Compound	Space group	Functional	Result
Y2(CN2)3	No. 167	the study of doping limits (r2SCAN, against HSE06's band edges)	n-type doping limit below the conduction-band bottom 0.57 eV; p-type doping limit above the valence-band top 2.09 eV; higher doping limit 2.09 eV
Cu2MoO4	Fddd	the study of doping limits (r2SCAN, against HSE06's band edges)	n-type doping limit below the conduction-band bottom 1.26 eV; p-type doping limit above the valence-band top -0.09 eV
Li7CuHf4O12	No. 3	the study of doping limits (r2SCAN, against HSE06's band edges)	n-type doping limit below the conduction-band bottom 3.94 eV
K3AgSn2O6	No. 4	the study of doping limits (r2SCAN, against HSE06's band edges)	n-type doping limit below the conduction-band bottom 1.18 eV
Zn2ZrTiN4	Pc	the study of doping limits (r2SCAN, against HSE06's band edges)	n-type doping limit below the conduction-band bottom 1.07 eV; p-type doping limit above the valence-band top 1.54 eV; lower doping limit 1.07 eV
SnGe6Si	No. 111	the study of doping limits (r2SCAN+rVV10, against HSE06's band edges)	n-type doping limit below the conduction-band bottom -0.61 eV
Zn7BeTeSe7	R3m	the study of doping limits (r2SCAN, against HSE06's band edges)	n-type doping limit below the conduction-band bottom 0.26 eV; p-type doping limit above the valence-band top -0.42 eV
Zn26SnTe27	No. 156	the study of doping limits (r2SCAN+rVV10, against HSE06's band edges)	n-type doping limit below the conduction-band bottom 1.49 eV